{"compound": "NbMo8", "space_group": "I4/mmm, tetragonal", "system": "-0.5% equibiaxial strain in (001)", "method": "PBEsol", "volume [Å³ per atom]": 15.4}
{"compound": "La4PtO8", "space_group": "Cmmm, orthorhombic", "method": "HSE06", "volume [Å³ per atom]": 14.4}
{"compound": "HfSn2PtS8", "space_group": "P2/m, monoclinic", "method": "r2SCAN+D3(BJ)", "volume [Å³ per atom]": 22.1}
{"compound": "Ni9AuBi2", "space_group": "P4/mmm, tetragonal", "method": "PBEsol", "volume [Å³ per atom]": 12.9}
{"compound": "La2AlInO6", "space_group": "R-3, rhombohedral", "method": "SevenNet-0 (machine-learned potential)", "volume [Å³ per atom]": 12.8}
{"compound": "PdNi4", "space_group": "C2/m, monoclinic", "method": "SevenNet-l3i5 (machine-learned potential)", "volume [Å³ per atom]": 11.9}
{"compound": "Sc6TeO12", "space_group": "R-3, rhombohedral", "method": "HSE06", "volume [Å³ per atom]": 11.4}
{"compound": "MoMnIrGe", "space_group": "F-43m", "system": "+2% uniaxial strain along [001]", "method": "PBEsol", "remark": "doubtful", "volume [Å³ per atom]": 13.7}
{"compound": "Fe4CoPd2Ni", "space_group": "I4/mmm", "system": "+2.4% biaxial strain in the (001) plane", "method": "SevenNet-l3i5 (machine-learned potential)", "volume [Å³ per atom]": 12.8}
{"compound": "SnHg5Se3TeS2", "space_group": "Cm, monoclinic", "method": "PBEsol", "volume [Å³ per atom]": 23.3}
{"compound": "LaFe12", "space_group": "I4/mmm, tetragonal", "method": "r2SCAN", "volume [Å³ per atom]": 13.7}
{"compound": "V2NiRu7Si6", "space_group": "Fmm2, orthorhombic", "system": "-2.25% equibiaxial strain in (001)", "method": "r2SCAN", "volume [Å³ per atom]": 12.2}
{"compound": "TiPtTe4", "space_group": "P2/m, monoclinic", "system": "under 1.5 GPa", "method": "rev-vdW-DF2", "volume [Å³ per atom]": 25.8}
{"compound": "Pd2AuMg", "space_group": "P4_2/mmc, tetragonal", "method": "EAM (force field)", "volume [Å³ per atom]": 17.0}
{"compound": "W4CuAgGa2", "space_group": "Pm", "system": "+1.5% biaxial strain in the (001) plane", "method": "r2SCAN", "volume [Å³ per atom]": 15.7}
{"compound": "Sc2CrPd9", "space_group": "P4/mmm", "method": "PBEsol", "volume [Å³ per atom]": 14.9}